Within r²SCAN+U, CsTlTi4V6O24 (R-3) (elements: Cs and Tl) is found to have a lowest E_f(Cs_Tl + Tl_Cs) of 0.09 eV.